Simulation summary

Si₂Ge≡Ge• centre near the SiO2/relaxed Si0.5Ge0.5(001) interface, 0.5 Å into the Si0.5Ge0.5 from interface 2 by HSE (remark: one site in one model; this method failed its lab check on Si and SiC) -> 0/-1 trap level above the Si0.5Ge0.5 valence band edge 0.14 eV, trap depth below the Si0.5Ge0.5 conduction band edge, 0/-1 transition 0.79 eV, thermodynamic charge-state transition energy (0/-1) measured from the valence band top of amorphous SiO2 4.40 eV, trap level (0/-1) below EC of a-SiO2 3.07 eV
interstitial H atom close to the interface of HfO2/SiO2 with Si0.5Ge0.5(001) pseudomorphically strained to Si, 0.3 Å into the Si0.5Ge0.5 from interface 1, the upper (001) face of Si0.5Ge0.5 against SiO2, bonded to 1 Ge + 1 Si at charge +1, bonded to 1 Si at charge -1 by HSE (remark: one site in one model; a metastable level; a lower state of another sort isn't counted; this method missed its lab check) -> +1/0 trap level above the Si0.5Ge0.5 valence band edge 0.43 eV, trap depth below the Si0.5Ge0.5 conduction band edge, +1/0 transition 0.31 eV, thermodynamic charge-state transition energy (+1/0) measured from the valence band top of amorphous SiO2 4.92 eV, trap level (+1/0) below EC of a-SiO2 2.55 eV, thermodynamic charge-state transition energy (+1/0) measured from the valence band top of amorphous HfO2 4.14 eV, trap level (+1/0) below EC of a-HfO2 1.42 eV
Si vacancy near the interface of pseudomorphic Si0.5Ge0.5 on Si(001), 2.1 Å into the Si0.5Ge0.5 from interface 1, at a site bonded to 2 Ge + 2 Si by TASK (remark: one site in one model; a nearby site is lower; a lower state of another sort isn't counted; the same calculation in HSE06 missed its lab check) -> 0/-1 trap level above the Si0.5Ge0.5 valence band edge 0.19 eV